DFT results

Calculations on O interstitial defect in amorphous InGaZnO4 (peroxo site, q = 0 geometry: d(O–Ga) = 1.91 Å, d(O–In) = 2.13 Å, d(O′–In) = 2.19 and 2.33 Å) with HSE06 (relaxed in HSE06) (remark: a learned potential made the glass; not checked against measurements, and a related check on crystals missed; one site in one model; includes a lasting rearrangement of the glass) yield a transition level below conduction band (-1/-2) of 1.35 eV, a transition level above valence band (0/-2) of 1.60 eV and a transition level above valence band (-1/-2) of 1.28 eV. With HSE06 (relaxed in HSE06), we obtain for H interstitial in amorphous In-Ga-O (In:Ga = 2:1) (180-atom cell, configuration 5) (remark: a learned potential made the glass; not checked against measurements; the RPA puts such levels lower in energy) a transition level below conduction band (+1/-1, between each charge's most stable site, counting only the hydride at -1) of -1.04 eV and a transition level below conduction band (+1/-1, between each charge's most stable site) of -0.83 eV.